formula	case	method	Mo–P distance in the transition state, breaking bond [Å]	abs(ν_imag) at the TS, rigid slab [cm-1]	net Bader charge of the adsorbate at the transition state [e]	zero-point energy correction to the forward activation energy [eV]
dissociation of adsorbed Mo(PF3)6 into adsorbed Mo(PF3)5 and PF3 on the Si-terminated (112) surface of tetragonal MoSi2 carrying 2.4 H atoms per nm²	1.65 nm² cell	rev-vdW-DF2	3.61	38	-0.20	-0.05